Calculated properties

Within revTPSS, BaSrCuO3 (Imm2) is found to have a DOS near E_F (about ±0.2 eV) of 0.117 states/eV per atom.